First-principles data

Q: What does r²SCAN+rVV10 give for the reaction C4H10N* + H2O → BuNH2 + OH* at a full inhibitor layer of butylamine (bound by BuNH2 + OH* → C4H10N* + H2O; 4.2 per nm²) on a-HfO2 with a surface OH coverage of 6.7 per nm² (lateral cell area: 1.19 nm²) (remark: an unconfirmed saddle; one patch of a glass that a learned potential made)?
A: The net Bader charge of the reacting N atom at the TS is -1.29 e, the net Bader charge of the reacting O atom at the TS is -1.24 e and the net Bader charge of the reacting H atom at the TS is 0.60 e.

Task: estimate the DD-RSH-CAM + a hydrogenic model with r²SCAN's band mass result for the Au_Ge defect in rhombohedral GeTe (remark: spin-orbit coupling matters here, and is left out; less sure for a partly filled d or f shell; this method missed its lab check).
Answer: acceptor ionization energy (0/-1) 0.00 eV and transition level ε(0/-1) measured down from the CBM 0.55 eV

Task: estimate the optB88-vdW//rev-vdW-DF2 result for the reaction SiH2N(C(CH3)(NCH(CH3)2))(CH(CH3)2)* → iPr-amd* + SiH2* on Ni/Si-terminated NiSi(010) (axes b < a < c) (iPr-amd: N,N'-diisopropylacetamidinate) (remark: not checked against measurements).
Answer: reaction energy for separately adsorbed reactants and products -0.57 eV

Q: What does r²SCAN ΔSCF on HSE06 geometries give for an O atom (bonded to 2 Si at 1.57 to 1.74 Å with an angle of 154°; 3.5 Å from the defect's centre; 4.7 Å into the amorphous SiO2 from the interface) at an O dangling bond (backed by one Si) (charge -1; 3.1 Å into the amorphous SiO2 from the interface) in a stack of SiO2/Si(001) (model 4) (remark: atoms' shifts narrowly missed their lab check; one small model of the interface)?
A: The O 1s core-level shift relative to the same atom in the defect-free structure is -2.29 eV.

Task: estimate the RPBE ΔSCF on r²SCAN+rVV10 geometries result for a Ru atom (bonded to 4 O, and to Cu of the surface) of intact adsorbed RuO4 on bare Cu(111) (coverage 1.14 per nm²) (remark: not checked against measurements; less sure for a transition metal in a compound).
Answer: XPS chemical shift of Ru 3d5/2 vs. Ru bonded to 4 O in RuO4(g) (adsorbate-free surface work function added) -8.84 eV

Q: What does ωB97M-V//PBE0-D3(BJ) give for the gas-phase reaction [Sc(NEtMe)3]2 → 2 Sc(NEtMe)3 (remark: not checked against measurements)?
A: The ΔH_diss at 298 K is 253.1 kJ mol⁻¹, the reaction Gibbs energy, ΔrG, at T = 298 K and p = 1 bar is 187 kJ mol⁻¹, the reaction Gibbs energy, ΔrG, at T = 500 K and p = 1 bar is 140 kJ mol⁻¹ and the reaction Gibbs energy, ΔrG, at T = 700 K and p = 1 bar is 95 kJ mol⁻¹.

Task: estimate the rev-vdW-DF2 result for F in place of one Si atom 3.0 Å below the Si-terminated NiSi2(111) surface (F relaxes off the site).
Answer: vertical position of F above the clean surface's outermost atoms -2.47 Å, F offset from the lattice site 1.22 Å, minimum F–Si interatomic distance 1.71 Å, minimum F–Ni interatomic distance 2.02 Å, Bader effective charge of F -0.88 e and maximum displacement of the host atoms 0.62 Å

Q: What does CCSD(T) with measured sublimation enthalpies give for the reaction IrH(PF3)4(g) + 5/2 (CH3)2NNH2(g) → Ir(s) + 2 HN(CH3)2(g) + 4 PF3(g) + HCN(g) + 2 NH3(g)?
A: The ΔH_rxn(298 K) is 0.47 eV.

Q: What does HSE06 hybrid DFT give for the Mo_i defect in hexagonal BN (remark: a lower state may be missing; this method missed its lab check on levels)?
A: The zero-phonon line (ZPL) for electron capture at q = +1 is 2.77 eV, the structural relaxation energy after a defect of charge +1 captures an electron is 0.30 eV, the mean phonon energy of the q → q − 1 electron-capture transition with q = +1 is 132 meV, the lower bound on the electron–phonon coupling strength (Huang–Rhys S) for electron capture at defect charge +1 is 2.3, the classical electron capture barrier ΔEb (initial charge +1) is 5.07 eV and the peak photon energy emitted if electron capture by the +1 charge state is radiative is 2.47 eV.

Q: What does transition-state theory on rev-vdW-DF2//r²SCAN+rVV10 give for the reaction ethanedithiol → C2H5S2* + H* (by C-H scission; ethanedithiol = 1,2-ethanedithiol) on Ru(0001) (clean surface) (supercell area 1.01 nm², p_gas = 10 Pa) (remark: this method missed its lab check on sticking probabilities; with estimated vibrations)?
A: The log10(k/s⁻¹) from the adsorbed state at 250 °C is 8.6.

Q: What does HSE06 on r²SCAN geometries give for an In atom (neighbours O at 2.09, 2.10, 2.11, 2.11 and 2.18 Å; nearest metal In at 3.05 Å; 2.42 Å from the defect) at an O vacancy (charge +2; the missing O was bonded to 2 In, 1 Ga and 1 Zn; nearest metals Ga at 2.2 Å, Zn at 2.4 Å, In at 2.4 Å, In at 3.0 Å and Zn at 3.4 Å) in glassy InGaZnO4 (remark: such values missed their lab check, which had only other elements; a learned potential made the glass)?
A: The C_Q(¹¹⁵In) is 146 MHz and the asymmetry parameter η of the electric field gradient tensor is 0.60.

Task: estimate the HISS result for substitutional Si on the C site near the SiO2/4H-SiC(11-20) interface (4H-SiC side of interface 2, depth 2.0 Å, site with 4 Si neighbors) (remark: one site in one model; shallow levels aren't counted; includes a wider rearrangement of the stack; its depth differs with its charge).
Answer: stable charge state at the VBM of 4H-SiC 2 e and stable charge state at the CBM of 4H-SiC 0.00 e

Task: estimate the transition-state theory on PBE0-D3(BJ) on r²SCAN+rVV10 geometries result for one NH3 molecule in a-Si:H with 10 at.% H (H12Si108 model) (remark: not checked against measurements; a learned potential made the glass; for the intact gas, which may also react with the glass; uncertain by an order of magnitude or more; a real film may be far more permeable; in some cells the gas only turns or shifts at the saddle, or the barrier is only a lower bound for its path, or a lower path may be missing, or the top is approximate, as no saddle converged, or what the saddle joins is unconfirmed, or another electronic state may be lower).
Answer: common logarithm of the infinite-dilution permeability in mol m⁻¹ s⁻¹ Pa⁻¹ at T = 200 °C (median of 5 supercells) -43.6 and common logarithm of the infinite-dilution permeability in mol m⁻¹ s⁻¹ Pa⁻¹ at T = 400 °C (median of 5 supercells) -35.3

Task: estimate the r²SCAN+rVV10 result for a regular As-As bond near the interface of Al2O3 on As-terminated In0.5Ga0.5As(001) (1.2 Å into the In0.5Ga0.5As from interface 2, the lower As-terminated (001) face of In0.5Ga0.5As against Al2O3, total charge 0, reaction: As-As + H2 → As-H + H-As) (remark: one path at one site in one model; a higher saddle may be missing; more than one step, with one saddle converged; not checked against measurements).
Answer: ETS relative to neutral site + H2(g) 0.85 eV

Task: estimate the scalar-relativistic PBE0 result for a neutral Li atom interacting with a neutral Cu atom in vacuum (energies in the center-of-mass system, collision at zero impact parameter, lowest state found) (remark: not checked against measurements).
Answer: minimum internuclear distance at a collision energy of 1000 eV 0.2633 Å and minimum internuclear distance at a collision energy of 3000 eV 0.1554 Å

Task: estimate the RPBE//rev-vdW-DF2 result for the reaction Mo(N(CH3)2)4* → Mo(CH3NCH2)(N(CH3)2)3* + H* on Mo(110) precovered with 14.3 Si per nm² (1.75 nm² cell) (remark: an adsorbed state may be short-lived; the surface itself rearranges).
Answer: ETS − E(separately adsorbed products) 0.68 eV

Q: What does HSE06-D3(BJ)//r²SCAN+rVV10 give for the reaction O-H* + Hf(NMe2)4 → O-Hf(NMe2)3* + HNMe2 (Hf(NMe2)4 = tetrakis(dimethylamido)hafnium) at a full inhibitor layer of 3-hexyne (bound by hexyne + H* → C6H11*; 2.8 per nm²) on Cu2O(100) slab with 5.6 bridge-bonded OH per nm² (native Cu oxide model) (lateral cell area: 1.43 nm²) (remark: not checked against measurements)?
A: The saddle-point energy relative to the isolated reactants is 1.52 eV, the ΔE‡ (from the adsorbed state) is 2.12 eV, the energy change of reaction from isolated reactants to adsorbed products is 1.42 eV and the E(separated products) − E(separated reactants) is 0.58 eV.

Task: estimate the r²SCAN with a full core hole result for an O atom (of a hydroxyl; neighbours Ga at 1.90 Å (which has 4 O), Zn at 2.04 Å (4 O); H at 0.981 Å; 0.98 Å from the defect) at interstitial H (charge +1; as a hydroxyl; nearest metals Ga at 2.4 Å, Zn at 2.6 Å, In at 2.6 Å, Ga at 3.1 Å and Ga at 3.5 Å) in amorphous In-Ga-Zn oxide (In:Ga:Zn = 1:1:4) (1 eV broadening, energy scale calibrated to ZnO's measured peak) (remark: not checked against measurements; a learned potential made the glass).
Answer: O K-edge XANES peak cross-section (only peak) 1.68 Mb

Task: estimate the r²SCAN-D4/SMD//B3LYP-D4 result for the aqueous cleavage of the Si-Br bond of SiH3-Br by OH⁻ (3 further explicit waters, etchant at 1 mol/L, direct path with no adduct) (remark: this method missed its lab check; rough, as its top isn't a saddle).
Answer: Gibbs energy of activation at 25 °C taken as the largest increase from the reactants or any preceding minimum 29.1 kJ mol⁻¹ and log₁₀(k_TST/s⁻¹) per bond (25 °C, [etchant] = 1 M) 7.7

Task: estimate the harmonic transition-state theory on rev-vdW-DF2 result for the cleavage of one Al–I bond of Al(acac)I2* to yield Al(acac)I* and I* on the Al/Co-terminated (110) surface of CoAl (acac: acetylacetonate) (remark: this method missed its lab check on barriers; an adsorbate has partly split; the barrier may be far too high, as the path may not begin at the reactant's lowest pose).
Answer: lg(k_fwd/s⁻¹) at 200 °C 0.9, lg(k_fwd/s⁻¹) at 300 °C 2.7 and lg(k_fwd/s⁻¹) at 400 °C 3.9

Task: estimate the DFT (PBEsol) result for a single Ru adatom on Ta(110) covered by one pseudomorphic Mo layer (remark: the same calculation in r2SCAN+rVV10 missed its lab check on metal adatoms; the added element's arrangement is assumed).
Answer: adatom binding energy relative to the free atom (negative = bound) -7.061 eV

Q: What does transition-state theory on rev-vdW-DF2//r²SCAN+rVV10 give for the reaction N-H* + Mo(NMe2)4 → N-Mo(NMe2)3* + HNMe2 (Mo(NMe2)4 = tetrakis(dimethylamido)molybdenum) on β-phase Si3N4(0001) covered by 6.0 OH and 6.0 NH per nm² (supercell area 1.50 nm², p_gas = 10 Pa) (remark: this method missed its lab check on sticking probabilities; a higher saddle may lie on the way; a structure isn't fully relaxed; an unconfirmed saddle; its electronic state is in doubt; other bonds change too; the product isn't quite the equation's; the slab has a lower form; with estimated vibrations)?
A: The log10 of the net rate per site in s⁻¹ at 150 °C, ignoring competing reactions is -10.7, the log10 of the net rate per site in s⁻¹ at 250 °C, ignoring competing reactions is -9.5, the log10 of the net rate per site in s⁻¹ at 350 °C, ignoring competing reactions is -8.6 and the log10 of the net rate per site in s⁻¹ at 450 °C, ignoring competing reactions is -7.9.

Q: What does ωB97M-V//ωB97X-D3(BJ) give for the gas-phase dissociation RhCl2(NH2)⁺ → RhCl(NH2) + Cl⁺ (remark: not checked against measurements; a ground state's spin is unsure)?
A: The dissociation energy at 0 K is 6.36 eV.

Q: What does DFT (PBEsol) give for wurtzite-type AlN with scandium substituted on 41.7% of the cation sites ((0001) film, equibiaxial strain +3%, one SQS realization (Al28Sc20N48), single polarization domain) (remark: not checked against measurements; functionals disagree widely)?
A: The e33 is 6.19 C m⁻².

Q: What does r2SCAN meta-GGA give for the O_i defect in Ti2AlC [P63/mmc] (ground-state configuration, O adjacent to 3 Al and 2 Ti)?
A: The lowest of the three local vibrational mode energies of O (host atoms fixed) is 44 meV, the second-lowest of the three local vibrational mode energies of O (host atoms fixed) is 54 meV and the highest vibrational mode energy ħω of O (host atoms fixed) is 54 meV.

Task: estimate the RPBE result for the Pd_i defect in Pd2Si [P-62m] (remark: not checked against measurements; the crystal distorts easily, so it may depend on the cell).
Answer: effective defect formation energy in the stoichiometric compound at 300 °C 0.70 eV

Task: estimate the transition-state theory on rev-vdW-DF2//r²SCAN+rVV10 (no better than guessing on published processes) result for the initial uptake of bis(ethylcyclopentadienyl)ruthenium after the inhibitor acetic acid (100 Pa; a layer with a one-molecule gap in each cell wherever it stays) on clean Ru(0001) vs. a-Si3N4, σ(NH2) = 4.3 nm⁻², σ(NH) = 4.3 nm⁻² (precursor pressure of 10 Pa) (remark: this method missed its lab check on sticking probabilities; first steps on ideal surfaces, not a film's selectivity; one patch of a glass that a learned potential made; the slab has a lower form; this approach missed its lab check on selectivity; uptake on Ru(0001) is rough; uptake on Si3N4 is rough).
Answer: log10(R_Ru(0001)/R_Si3N4) for uptake at 150 °C 20.0, log10(R_Ru(0001)/R_Si3N4) for uptake at 250 °C 16.1 and log10(R_Ru(0001)/R_Si3N4) for uptake at 350 °C 13.5

Task: estimate the CCSD(T)//PBE0-D3(BJ) result for the gas-phase reaction GeI4 + H2O → GeI3(OH) + HI (remark: not checked against measurements).
Answer: molar enthalpy of reaction, Δ_rH_m, at 298 K 47.9 kJ mol⁻¹

Q: What does PBE0-D3(BJ)//ωB97X-D3(BJ) give for the gas-phase dissociation HfCl4(AsH3) → HfCl3(AsH3) + Cl (remark: not checked against measurements)?
A: The BDE at 0 K is 5.06 eV.

Task: estimate the r²SCAN+rVV10 result for a self-standing TiO2(001) film of 6 cationic layers derived from the bulk brookite structure (-2% biaxially strained bare slab, indexed to a 9.2 × 5.4 × 5.1 Å cell) (remark: not checked against measurements).
Answer: E_surf (mean of both faces, relative to the equally strained crystal) 1.39 J/m2 and abs. face-to-face vacuum-level offset 0.00 eV

Task: estimate the ωB97M-V/C-PCM//B3LYP-D4 result for the hydrolysis of the Ge-Ge bond in Ge(OH)3-GeH3 (a cluster model of germanium) in aqueous solution (in neat water with 3 additional explicit waters, associative route) (remark: this method missed its lab check; the change with temperature is unreliable; ωB97M-V's barriers for Ge and SiGe are far above those from measured etch rates).
Answer: log10 of the reaction rate per bond in 1/s from the Eyring equation for pure water at 80 °C -12.7 and log10 of the reaction rate per bond in 1/s from the Eyring equation for pure water at 160 °C -9.6

Task: estimate the rev-vdW-DF2 result for one Mo atom on a perfect, vacancy-free 1H-TaS2 ML sheet (freestanding) (adsorbed state, relaxed).
Answer: QB(Mo) 0.73 e, Hirshfeld spin moment of Mo 0.00 μ_B, spin moment of the whole cell (N↑ − N↓) 0 μ_B, shortest Mo–S distance d_min 2.24 Å and shortest Mo–Ta distance d_min 2.82 Å